compound & space group & functional & calculated band gap [eV] \\
\hline
InGa$_2$P$_2$As & Imm2 & HSE06@PBE & 1.18 \\